First-principles data

WAu4 (I4/m) (ε_[100] = +1%, uniaxial) was studied in DFT-PBEsol (remark: doubtful: the average over energy may be far from the value at the Fermi level itself, and can even change the other way), where its DOS near EF (about ±0.2 eV) equals 0.972 states/eV per atom. Pd8TeS (P-4) (+3% shear strain between [110] and [001]) was studied in DFT-r2SCAN, where its DOS near EF (about ±0.2 eV) equals 0.460 states/eV per atom, its total energy per atom referenced to zero strain equals 1.775 meV/atom and its shear stress component equals 1.158 GPa. Within DFT-HSE06, HfCoGa2 (Cmcm) (+2% (100) biaxial strain) is found to have a DOS near EF (about ±0.2 eV) of 0.316 states/eV per atom. NbMoGa6 (P4/mmm) was studied in DFT (LDA), where its DOS near EF (about ±0.2 eV) equals 0.478 states/eV per atom, its spin polarization P close to the Fermi level equals 12.60 % and its largest local magnetic moment (spin contribution) equals 0.205 μ_B. Within DFT (LDA), PbNiBiF (P4/nmm) (ε_[001] = +1.5%, uniaxial) (remark: doubtful: the k-mesh, or the interpolation on it, may be too coarse) is found to have a DOS near EF (about ±0.2 eV) of 0.625 states/eV per atom. Within LAK, MgPt5P (P4/mmm) is found to have a DOS near EF (about ±0.2 eV) of 0.399 states/eV per atom. LiAu2F6 (P321) was studied in LAK, where its DOS near EF (about ±0.2 eV) equals 0.364 states/eV per atom. α′-Ag3In (Pm-3m) was studied in vdW-DF-cx, where its DOS near EF (about ±0.2 eV) equals 0.299 states/eV per atom and its average electron speed at the Fermi level equals 12.41 10⁵ m/s. Cu5Sn (R32) was studied in optB88-vdW, where its DOS near EF (about ±0.2 eV) equals 0.277 states/eV per atom. Within rev-vdW-DF2+U, Cs2CrClBr5 (I4mm) (+2.4% (001) biaxial strain) is found to have a DOS near EF (about ±0.2 eV) of 1.311 states/eV per atom, a spin polarization P close to the Fermi level of 17.78 % and a largest local magnetic moment (spin contribution) of 3.128 μ_B. Within r2SCAN-L, V5Ru3 (P4/mmm) is found to have a DOS near EF (about ±0.2 eV) of 1.122 states/eV per atom. CaPd3Ge (Imma) (on the lattice of BaPd3Ge) was studied in vdW-DF-cx, where its DOS near EF (about ±0.2 eV) equals 0.422 states/eV per atom. Within DFT (LDA), Fe2NiSn3 (Cmmm) is found to have a DOS near EF (about ±0.2 eV) of 0.767 states/eV per atom, a spin polarization P close to the Fermi level of -25.03 % and a largest local magnetic moment (spin contribution) of 1.142 μ_B. Within DFT-PBEsol, ZnAu5P (P4/mmm) (remark: doubtful) is found to have a DOS near EF (about ±0.2 eV) of 0.373 states/eV per atom. ThSi2-type YSi2 (I41/amd) (+3.6% biaxial strain in the (001) plane, other dimensions held) was studied in DFT-HSE06, where its DOS near EF (about ±0.2 eV) equals 0.334 states/eV per atom, its total energy per atom referenced to zero strain equals 27.40 meV/atom and its average in-plane stress (σxx + σyy)/2 (tensile > 0) equals 5.867 GPa. W2C (P-31m) was studied in DFT-r2SCAN, where its DOS near EF (about ±0.2 eV) equals 0.549 states/eV per atom. Within PBEsol+SOC, ErLi2Au3 (P4/mmm) (remark: not the ground state; doubtful) is found to have a DOS near EF (about ±0.2 eV) of 1.699 states/eV per atom. Within DFT (LDA), a sheet of GeSeTe is found to have a DOS near EF (about ±0.2 eV) of 0.742 states/eV per atom. Within WC, Rh4NiCu (P3m1) is found to have a DOS near EF (about ±0.2 eV) of 1.495 states/eV per atom, a spin polarization P close to the Fermi level of -8.05 % and a largest local magnetic moment (spin contribution) of 0.763 μ_B. MoC2 (P6/mmm) (with the lattice vectors of MoB2) was studied in DFT-HSE06, where its DOS near EF (about ±0.2 eV) equals 0.578 states/eV per atom and its average electron speed at the Fermi level equals 7.520 10⁵ m/s. YRu2Cu3 (P6/mmm) was studied in rev-vdW-DF2, where its DOS near EF (about ±0.2 eV) equals 0.874 states/eV per atom. NiPd3InBi (P3m1) was studied in DFT-HSE06, where its DOS near EF (about ±0.2 eV) equals 0.406 states/eV per atom. Within LAK, CaCu (Pm-3m) is found to have a DOS near EF (about ±0.2 eV) of 0.741 states/eV per atom and an average electron speed at the Fermi level of 6.346 10⁵ m/s. Within DFT-PBEsol, PbZnSTe (I-4m2) (on the lattice of PbCdSTe) is found to have a DOS near EF (about ±0.2 eV) of 0.153 states/eV per atom. Within DFT-r2SCAN, MgMoIr2 (P4/mmm) is found to have a DOS near EF (about ±0.2 eV) of 0.542 states/eV per atom and an average electron speed at the Fermi level of 6.174 10⁵ m/s. Within DFT (LDA), Hf4ZrC4 (I4/m) is found to have a DOS near EF (about ±0.2 eV) of 0.257 states/eV per atom. W2TaS4Te2 (P3m1) was studied in r2SCAN+D3(BJ), where its DOS near EF (about ±0.2 eV) equals 0.327 states/eV per atom. Mo2NbTe6 (C2/m) was studied in rev-vdW-DF2, where its DOS near EF (about ±0.2 eV) equals 0.286 states/eV per atom. Within PBEsol+SOC, UCuP2 (I4/mmm) (+3% (001) biaxial strain) (remark: doubtful) is found to have a DOS near EF (about ±0.2 eV) of 1.428 states/eV per atom, a largest local magnetic moment (spin contribution) of 0.803 μ_B and a maximum absolute local orbital moment of 1.106 μ_B. Within DFT-PBEsol, AuAlO2 (I-42d) is found to have a DOS near EF (about ±0.2 eV) of 0.430 states/eV per atom. Within DFT-PBEsol, rutile-type ruthenium oxide (applied [100]–[001] shear of +2.25%) is found to have a DOS near EF (about ±0.2 eV) of 0.589 states/eV per atom, a total energy per atom referenced to zero strain of 1.867 meV/atom and a shear stress component of 2.593 GPa. MnPt3 (P63/mmc) was studied in OFR2, where its DOS near EF (about ±0.2 eV) equals 0.874 states/eV per atom, its spin polarization P close to the Fermi level equals 8.18 % and its largest local magnetic moment (spin contribution) equals 3.883 μ_B. When MnPt3 (Cu3Au type, Pm-3m) is measured, the ordered moment is 3.64 μB (for Mn).